{"formula": "hydroxylated (-111) face of monoclinic-phase ZrO2 bearing 4.5 bridging OH groups per square nanometer", "case": "surface O atom (bonded to H and Zr, and to Ga of the adsorbate; accepting an H bond from O; 0.4 Å above the adsorbate-free surface's top heavy atom) beside intact adsorbed GaMe3, adsorbate coverage of 0.75 per nm²", "xc": "r²SCAN on r²SCAN+rVV10 geometries", "remark": "a bond of the surface opens", "Bader charge of O (ground state) [e]": -1.32, "Bader charge of O (with the core hole, counting its charge) [e]": -0.83}
{"formula": "the reaction Ir(C2H4)2(acac)* → Ir(C2H4)2* + acac* on Ir(211) precovered with 6.6 CH3 per nm²", "case": "1.82 nm² cell, acac: acetylacetonate", "xc": "r²SCAN+rVV10//rev-vdW-DF2", "remark": "the same calculation in rev-vdW-DF2 missed its lab check on clean surfaces' barriers; the barrier may be far too high, as the path may not begin at the reactant's lowest pose; DFT didn't follow the whole path", "activation barrier from the adsorbed reactant [eV]": 0.45}
{"formula": "SiCl3OH(ads) → SiCl2OH(ads) + Cl(ads) on Mo3Si(110) (Si termination, O precoverage 11.8 nm⁻²)", "case": "supercell area of 1.35 nm²", "xc": "RPBE//rev-vdW-DF2", "remark": "the layer has a lower arrangement that the search missed; the surface itself rearranges; the clean surface's value is doubtful", "energy of the transition state less that on the clean surface, both relative to the gas [eV]": 0.82}
{"formula": "monoclinic HfO2", "sg": "P21/c", "case": "Nb on Hf's site next to interstitial O, charge -2, spin 1/2, about C1 symmetry", "xc": "HSE06", "net spin on all the Hf atoms [electrons]": 0.03, "net spin on all the Nb atoms [electrons]": 0.79, "net spin on all the O atoms [electrons]": 0.19}
{"formula": "a-Ga-Zn-O (cation ratio Ga:Zn = 1:5)", "case": "Zn atom (bonded to 4 O; 3.19 Å from the defect) at interstitial H (charge -1; as H on metal; nearest metals Zn at 1.6 Å, Zn at 1.6 Å, Zn at 2.8 Å, Zn at 2.9 Å and Zn at 3.2 Å)", "xc": "r²SCAN", "remark": "such values missed their lab check; a learned potential made the glass; usually not the lowest form at this charge; includes a lasting rearrangement of the glass", "quadrupole coupling C_Q of ⁶⁷Zn [MHz]": -14.8, "field-gradient asymmetry η": 0.56}
{"formula": "amorphous 1:3:2 indium-gallium-zinc oxide", "case": "O atom (bonded to 1 In, 2 Ga and 1 Zn; to 2 In and 1 Zn without the defect; 2.91 Å from the defect) at interstitial H (charge -1; as a hydroxyl; nearest metals Ga at 2.4 Å, Zn at 2.5 Å, In at 2.6 Å, Zn at 2.8 Å and Zn at 2.8 Å)", "xc": "r²SCAN", "remark": "such values missed their lab check; a learned potential made the glass; metals trap two of the electrons, and in HSE06 such forms are almost never as stable as charge +1", "quadrupole coupling C_Q of ¹⁷O [MHz]": 3.47, "field-gradient asymmetry η": 0.61}
{"formula": "reaction Ir(acac)(CO)* → Ir(acac)* + CO* on Si-terminated IrSi(011) (axes b < a < c)", "case": "acac: acetylacetonate", "xc": "rev-vdW-DF2", "Ir-C distance in the transition state (breaking bond) [Å]": 3.33, "net Bader charge on the adsorbate in the transition state [e]": -2.21, "zero-point correction to the forward barrier [eV]": -0.06}
{"formula": "amorphous 4:2:3 indium-gallium-zinc oxide", "case": "O atom (bonded to 1 In and 2 Ga; 2.84 Å from the defect) at an O vacancy holding one H (charge -1; as H on metal; the missing O was bonded to 1 In, 1 Ga and 2 Zn; nearest metals Ga at 1.7 Å, Zn at 1.9 Å, Zn at 1.9 Å, In at 2.6 Å and Ga at 3.2 Å)", "xc": "HSE06 on r²SCAN geometries", "remark": "such values missed their lab check; a learned potential made the glass; metals trap two of the electrons, and in HSE06 such forms are almost never as stable as charge +1", "quadrupole coupling C_Q of ¹⁷O [MHz]": 5.46}
{"formula": "4H-SiC", "sg": "P63mc", "case": "C on Si's site next to N on C's site, in its lowest form at each charge", "xc": "DD-r²SCAN", "remark": "not checked against measurements", "relaxation volume (charge 0) [Å³]": -7.4, "slope of the formation energy with tensile biaxial strain in the (001) plane (charge 0) [meV/%]": 118, "slope of the formation energy with tensile strain under uniaxial stress along [100] (charge 0, minimum over orientations) [meV/%]": -12, "slope of the formation energy with tensile strain under uniaxial stress along [100] (charge 0, maximum over orientations) [meV/%]": 167}
{"formula": "a-InGaZnO4 (6.9 OH/nm²)", "case": "band of the Ga-O stretch of OH bonded to Ga (the lower in wavenumber of 2 such; one mode per cell) at the reacting site after the step O-H* + AlMe3 → O-AlMe2* + CH4, 1.2 nm² surface cell", "xc": "r²SCAN+rVV10", "remark": "such values missed their lab check in r2SCAN+rVV10; one small patch, and a learned potential made the glass; the product may have lower forms", "harmonic wavenumber [cm-1]": 620}
{"formula": "a-Ga-Zn-O (cation ratio Ga:Zn = 2:1)", "case": "O atom (bonded to 2 Ga and 1 Zn at 1.79 to 1.94 Å), quenched sample no. 8, free of defects", "xc": "LAK on r²SCAN geometries", "remark": "such values missed their lab check; a learned potential made the glass", "quadrupole coupling C_Q of ¹⁷O [MHz]": 4.68}
{"formula": "cation-codoped polar orthorhombic ZrO2 containing Ca (6.25% of cation sites) and Mo (6.25% of cation sites)", "case": "zero stress, single Zr28Ca2Mo2O64 SQS, single domain, axis 1 ∥ long axis, axis 3 ∥ P (fluorite reference)", "xc": "LDA", "remark": "not checked against measurements; uncertain, as one strain is very soft", "piezoelectric constant d33 [pm/V]": -4.1, "piezoelectric constant d31 [pm/V]": -1.9, "piezoelectric constant d32 [pm/V]": -2.9, "piezoelectric constant d15 [pm/V]": -2.2, "piezoelectric constant d24 [pm/V]": 11.0}
{"formula": "molybdenum grain boundary diffusion in fcc rhodium at the Σ9 (221)[1-10] symmetric tilt GB", "xc": "GGA-PBEsol", "remark": "the same calculation in r2SCAN missed its lab check", "segregation energy from its most stable site in bulk Rh (negative if bound) [eV]": -0.17}
{"formula": "amorphous 1:3:6 indium-gallium-zinc oxide", "case": "O atom (bonded to 1 Ga and 2 Zn; 2.46 Å from the defect) at an O vacancy holding one H (charge -1; as H on metal; the missing O was bonded to 1 In, 1 Ga and 2 Zn; nearest metals Zn at 1.5 Å, Ga at 1.7 Å, Zn at 2.0 Å, In at 2.6 Å and Ga at 3.5 Å)", "xc": "HSE06 on r²SCAN geometries", "remark": "such values missed their lab check; a learned potential made the glass; metals trap two of the electrons, and in HSE06 such forms are almost never as stable as charge +1", "quadrupole coupling C_Q of ¹⁷O [MHz]": 6.26}
{"formula": "In2O3 in the amorphous phase", "case": "O atom (bonded to 4 In; 2.93 Å from the defect) at interstitial H (charge -1; as a hydroxyl; nearest metals In at 2.3 Å, In at 2.6 Å, In at 2.7 Å, In at 2.9 Å and In at 3.0 Å)", "xc": "LAK on r²SCAN geometries", "remark": "such values missed their lab check; a learned potential made the glass; metals trap two of the electrons, and in HSE06 such forms are almost never as stable as charge +1; includes a lasting rearrangement of the glass", "quadrupole coupling C_Q of ¹⁷O [MHz]": 4.37}
{"formula": "gaseous Mn(CO)3", "case": "name: tricarbonylmanganese", "xc": "binary-encounter-Bethe (BEB) theory on Hartree-Fock orbitals with an ωB97M-V threshold", "remark": "not checked against measurements", "total electron-impact ionization cross section at 8 eV [Å²]": 0.289, "total electron-impact ionization cross section at 10 eV [Å²]": 0.764}